Simulation summary

[r²SCAN] Mo6Co6C (Fd-3m): volume per atom = 12.4 Å³ per atom
[GGA-PBE] Lu1 Pd2 Zn1 (Fm-3m): volume per atom = 17.5 Å³ per atom
[r²SCAN] Cs2 F6 Hg1 Sr1 (Fm-3m): net magnetization = 0.00 Bohr magnetons per atom
[HSE] Fe1 Li2 O4 V1 (Imm2): calculated bandgap = 2.27 eV
[G0W0 from r2SCAN] Cs3 S4 Ta1 (Cmc2_1): calculated smallest vertical QP gap minus fundamental QP gap (G₀W₀ without e–h interaction) = 0.02 eV
[r2SCAN+U] Au1 Cl5 Mn1 (I4): calculated smallest direct gap = 1.06 eV
[r2SCAN+U] Mn1 O4 U1 (Imma): calculated bandgap = 0.68 eV
[r2SCAN, from the elastic constants] P1 Pa1 S1 (I4/mmm): polycrystalline longitudinal sound velocity = 4.92 km s⁻¹, polycrystalline transverse sound velocity = 2.80 km s⁻¹, Debye temperature θ_D calculated from elastic constants = 345 K
[GGA-PBE] NaMn2FeO6 (Cm): volume per atom = 11.1 Å³ per atom
[r2SCAN+U] Rb2Fe2O5 (P4/nmm): formation energy per atom = -1.35 eV atom⁻¹
[r2SCAN+D4] (C4H8O2)(Br2) (C2/m): net magnetization = 0.00 Bohr magnetons per atom
[r²SCAN] K5Mo3Re8O31 (Amm2): volume per atom = 12.3 Å³ per atom
[GGA-PBE] Cs2 H6 La1 Na1 (Fm-3m): formation energy per atom = -0.20 eV atom⁻¹
[r²SCAN] ordered V2Ge0.5Si0.5C (P-6m2): formation energy per atom = -0.56 eV atom⁻¹
[r2SCAN+U+rVV10] LiTl2FeCl6 (P-3m1): D_calc = 4.75 g/cm³, energy above the lowest-energy combination of other phases = -9 meV atom⁻¹
[r²SCAN] KMnRhS3 (Cmcm): D_calc = 3.94 g/cm³, energy above the lowest-energy combination of other phases = 84 meV atom⁻¹, E_coh per atom = 4.01 eV atom⁻¹
[r2SCAN+U+rVV10] Br5 I1 Mo1 Sc1 (Pmma): volume per atom = 32.1 Å³ per atom
[GGA-PBE] Ag1 Eu1 Mg1 (Pnma): D_calc = 5.95 g/cm³, energy above the lowest-energy combination of other phases = -44 meV atom⁻¹, E_coh per atom = 2.28 eV atom⁻¹, density of states at the Fermi level = 0.84 per eV per atom
[r²SCAN] Cs4Al3F13 (P4/mmm): calculated smallest direct gap = 6.90 eV
[r²SCAN] C1 Pt3 Sc5 (P6_3/mcm): volume per atom = 17.5 Å³ per atom
[GGA-PBE] Hg3 Na5 (C2/m): D_calc = 5.11 g/cm³, energy above the lowest-energy combination of other phases = 4 meV atom⁻¹, E_coh per atom = 0.95 eV atom⁻¹, density of states at the Fermi level = 0.39 per eV per atom
[r²SCAN] O7 Sc1 Si2 Y1 (C2): net magnetization = 0.00 Bohr magnetons per atom
[GGA-PBEsol] Al1 Na1 S2 (R-3m), compare: structure: GGA-PBEsol atomic volume = 17.75 Å³ per atom, energy of formation ΔE_f (GGA-PBEsol) = -1.225 eV atom⁻¹
[GGA-PBE] O4 Tl2 W1 (P-3m1): formation energy per atom = -1.65 eV atom⁻¹ [experiment: O4 Tl2 W1 (phase not stated): formation enthalpy = -1.716 eV/atom (298 K)]